DFT results

formula & case & functional & remark & result \\
\hline
amorphous phase of In-Ga-Zn-O with 1:3:2 cation stoichiometry & Ga atom (bonded to 4 O; 3.89 Å from the defect) at an O vacancy (charge 0; the missing O was bonded to 3 Ga; nearest metals Ga at 1.6 Å, Ga at 2.5 Å, Zn at 2.6 Å, Ga at 2.6 Å and Ga at 3.3 Å) & r2SCAN meta-GGA & such values missed their lab check; a learned potential made the glass & ⁷¹Ga C_Q 17.0 MHz; quadrupole asymmetry parameter η 0.52 \\
amorphous gallium zinc oxide with an atomic Ga:Zn ratio of 1:1 & Ga atom (bonded to 4 O; 3.31 Å from the defect) at an O vacancy (charge 0; the missing O was bonded to 2 Ga and 1 Zn; nearest metals Ga at 1.4 Å, Zn at 1.9 Å, Ga at 2.0 Å, Ga at 3.3 Å and Ga at 3.4 Å) & r2SCAN meta-GGA & such values missed their lab check; a learned potential made the glass & ⁷¹Ga C_Q 18.9 MHz; quadrupole asymmetry parameter η 0.13 \\
amorphous gallium zinc oxide with an atomic Ga:Zn ratio of 1:5 & Ga atom (bonded to 4 O; 3.78 Å from the defect) at an O vacancy with one H 2.3 Å away (charge -1; as H on metal; the missing O was bonded to 1 Ga and 3 Zn; the metals nearest to the vacant site are Zn at 1.3 Å, Ga at 1.5 Å, Zn at 2.0 Å, Zn at 2.4 Å and Zn at 3.5 Å) & r2SCAN meta-GGA & such values missed their lab check; a learned potential made the glass; metals trap two of the electrons, and in HSE06 such forms are almost never as stable as charge +1; the sign means little, as η is near 1 & ⁷¹Ga C_Q -13.6 MHz; quadrupole asymmetry parameter η 0.92 \\
amorphous gallium zinc oxide with an atomic Ga:Zn ratio of 5:1 & Ga atom (bonded to 4 O; 2.49 Å from the defect) at interstitial H (charge +1; as a hydroxyl; nearest metals Ga at 2.4 Å, Ga at 2.5 Å, Ga at 2.9 Å, Ga at 3.1 Å and Zn at 3.3 Å) & HSE06 on r²SCAN geometries & such values missed their lab check; a learned potential made the glass & ⁷¹Ga C_Q -21.6 MHz \\
amorphous gallium zinc oxide with an atomic Ga:Zn ratio of 2:1 & Ga atom (bonded to 4 O; 3.43 Å from the defect) at interstitial H (charge -1; as H on metal; nearest metals Ga at 1.6 Å, Ga at 2.7 Å, Zn at 2.8 Å, Zn at 3.0 Å and Ga at 3.0 Å) & r2SCAN meta-GGA & such values missed their lab check; a learned potential made the glass; usually not the lowest form at this charge; includes a lasting rearrangement of the glass & ⁷¹Ga C_Q -14.9 MHz; quadrupole asymmetry parameter η 0.54 \\
amorphous phase of In-Ga-Zn-O with 1:4:1 cation stoichiometry & Ga atom (bonded to 4 O; 3.89 Å from the defect) at interstitial H (charge -1; as a hydroxyl; nearest metals Ga at 2.5 Å, Ga at 2.7 Å, In at 2.7 Å, In at 2.7 Å and Zn at 2.8 Å) & LAK on r²SCAN geometries & such values missed their lab check; a learned potential made the glass; metals trap two of the electrons, and in HSE06 such forms are almost never as stable as charge +1; includes a lasting rearrangement of the glass & ⁷¹Ga C_Q 14.9 MHz \\
amorphous indium gallium oxide with an atomic In:Ga ratio of 3:1 & Ga atom (with a share of the trapped electrons; neighbours O at 1.84, 1.85 and 2.01 Å; nearest metal In at 2.68 Å; 1.64 Å from the defect) at an O vacancy (charge 0; the missing O was bonded to 2 In and 1 Ga; nearest metals In at 1.6 Å, Ga at 1.6 Å, In at 2.3 Å, In at 3.2 Å and Ga at 3.5 Å) & HSE06 on r²SCAN geometries & such values missed their lab check; a learned potential made the glass & ⁷¹Ga C_Q 29.3 MHz; quadrupole asymmetry parameter η 0.27 \\
amorphous indium gallium oxide with an atomic In:Ga ratio of 1:2 & Ga atom (bonded to 5 O; 3.41 Å from the defect) at an O vacancy with two H 3.5 and 4.1 Å away (charge 0; as two H on metals; the missing O was bonded to 1 In and 2 Ga; the metals nearest to the vacant site are Ga at 2.0 Å, In at 2.0 Å, Ga at 2.3 Å, In at 3.0 Å and In at 3.5 Å) & r2SCAN meta-GGA & such values missed their lab check; a learned potential made the glass & ⁷¹Ga C_Q -15.0 MHz; quadrupole asymmetry parameter η 0.49 \\
amorphous Ga2O3 & Ga atom (bonded to 5 O; 3.72 Å from the defect) at an O vacancy with one H 2.3 Å away (charge -1; as H on metal; the missing O was bonded to 3 Ga; the metals nearest to the vacant site are Ga at 1.0 Å, Ga at 1.7 Å, Ga at 3.0 Å, Ga at 3.5 Å and Ga at 3.6 Å) & LAK on r²SCAN geometries & such values missed their lab check; a learned potential made the glass; metals trap two of the electrons; includes a lasting rearrangement of the glass; the sign means little, as η is near 1 & ⁷¹Ga C_Q -14.7 MHz \\
amorphous phase of In-Ga-Zn-O with 1:2:1 cation stoichiometry & Ga atom (with a share of the trapped electrons; neighbours O at 1.85, 1.87 and 1.87 Å; nearest metal Zn at 2.48 Å; 1.28 Å from the defect) at an O vacancy (charge 0; the missing O was bonded to 2 Ga and 2 Zn; nearest metals Ga at 1.3 Å, Zn at 1.8 Å, Zn at 2.0 Å, Ga at 2.4 Å and Ga at 3.2 Å) & HSE06 on r²SCAN geometries & such values missed their lab check; a learned potential made the glass; includes a lasting rearrangement of the glass & ⁷¹Ga C_Q 14.4 MHz; quadrupole asymmetry parameter η 0.37 \\
amorphous phase of In-Ga-Zn-O with 2:3:1 cation stoichiometry & Ga atom (bonded to 4 O at 1.81 to 1.91 Å), no defects, quench #3 & LAK on r²SCAN geometries & such values missed their lab check; a learned potential made the glass & ⁷¹Ga C_Q 9.0 MHz \\
amorphous In-Ga-Zn oxide (In:Ga:Zn = 3:2:1) & Ga atom (bonded to 4 O; to 5 O without the defect; 3.60 Å from the defect) at an O vacancy (charge +2; the missing O was bonded to 1 In and 2 Ga; nearest metals In at 1.9 Å, Ga at 2.2 Å, Ga at 2.7 Å, Ga at 3.4 Å and Ga at 3.5 Å) & LAK on r²SCAN geometries & such values missed their lab check; a learned potential made the glass; includes a lasting rearrangement of the glass & ⁷¹Ga C_Q -24.2 MHz \\
amorphous indium gallium oxide with an atomic In:Ga ratio of 1:5 & Ga atom (bonded to 4 O; 3.66 Å from the defect) at an O vacancy (charge +2; the missing O was bonded to 3 Ga; nearest metals Ga at 1.6 Å, Ga at 2.4 Å, Ga at 3.1 Å, In at 3.3 Å and Ga at 3.6 Å) & LAK on r²SCAN geometries & such values missed their lab check; a learned potential made the glass; includes a lasting rearrangement of the glass; the sign means little, as η is near 1 & ⁷¹Ga C_Q -13.8 MHz \\
amorphous indium gallium oxide with an atomic In:Ga ratio of 1:1 & Ga atom (bonded to 3 O and 1 H; to 4 O without the defect; 1.76 Å from the defect) at an O vacancy holding one H (charge +1; as H on metal; the missing O was bonded to 1 In and 2 Ga; nearest metals Ga at 1.9 Å, Ga at 1.9 Å, In at 2.4 Å, In at 3.4 Å and Ga at 3.5 Å) & HSE06 on r²SCAN geometries & such values missed their lab check; a learned potential made the glass & ⁷¹Ga C_Q 31.0 MHz \\
amorphous indium gallium oxide with an atomic In:Ga ratio of 2:1 & Ga atom (bonded to 6 O at 1.90 to 2.21 Å), no defects, quench #6 & r²SCAN with semicore states & such values missed their lab check; a learned potential made the glass & ⁷¹Ga C_Q 17.2 MHz \\
amorphous phase of In-Ga-Zn-O with 1:1:2 cation stoichiometry & Ga atom (bonded to 4 O; 3.42 Å from the defect) at interstitial H (charge -1; as H on metal; nearest metals Zn at 1.6 Å, In at 1.9 Å, Ga at 2.5 Å, Ga at 3.0 Å and Ga at 3.4 Å) & r2SCAN meta-GGA & such values missed their lab check; a learned potential made the glass; usually not the lowest form at this charge; includes a lasting rearrangement of the glass; the sign means little, as η is near 1 & ⁷¹Ga C_Q 10.4 MHz; quadrupole asymmetry parameter η 0.97 \\
amorphous phase of In-Ga-Zn-O with 5:1:3 cation stoichiometry & Ga atom (bonded to 5 O; to 4 O without the defect; 3.36 Å from the defect) at an O vacancy with one H 2.5 Å away (charge -1; as H on metal; the missing O was bonded to 2 In, 1 Ga and 1 Zn; the metals nearest to the vacant site are In at 1.8 Å, In at 1.9 Å, In at 2.7 Å, In at 3.3 Å and Ga at 3.6 Å) & HSE06 on r²SCAN geometries & such values missed their lab check; a learned potential made the glass; it may ionize in a larger cell; metals trap two of the electrons, and in HSE06 such forms are almost never as stable as charge +1 & ⁷¹Ga C_Q 11.6 MHz \\
amorphous gallium zinc oxide with an atomic Ga:Zn ratio of 1:2 & Ga atom (bonded to 4 O at 1.80 to 1.90 Å) (the higher in coupling of 2 such), no defects, quench #5 & r²SCAN with semicore states & such values missed their lab check; a learned potential made the glass & ⁷¹Ga C_Q -11.7 MHz \\
amorphous In-Ga-Zn oxide (In:Ga:Zn = 3:1:1) & Ga atom (bonded to 4 O; 3.63 Å from the defect) at an O vacancy (charge +2; the missing O was bonded to 1 In, 1 Ga and 1 Zn; nearest metals In at 2.1 Å, Ga at 2.1 Å, Zn at 2.4 Å, In at 3.2 Å and Ga at 3.3 Å) & r2SCAN meta-GGA & such values missed their lab check; a learned potential made the glass & ⁷¹Ga C_Q 16.7 MHz; quadrupole asymmetry parameter η 0.45 \\
amorphous phase of In-Ga-Zn-O with 2:1:1 cation stoichiometry & Ga atom (bonded to 4 O; 3.81 Å from the defect) at interstitial H (charge -1; as a hydroxyl; nearest metals Ga at 2.2 Å, Zn at 2.3 Å, In at 2.4 Å, In at 3.0 Å and In at 3.0 Å) & LAK on r²SCAN geometries & such values missed their lab check; a learned potential made the glass; it may ionize in a larger cell; metals trap two of the electrons, and in HSE06 such forms are almost never as stable as charge +1 & ⁷¹Ga C_Q -17.1 MHz \\
amorphous In-Ga-Zn oxide (In:Ga:Zn = 1:1:4) & Ga atom (bonded to 4 O at 1.84 to 1.90 Å), defect-free, quenched sample 6 & r²SCAN with semicore states & such values missed their lab check; a learned potential made the glass & ⁷¹Ga C_Q 18.0 MHz \\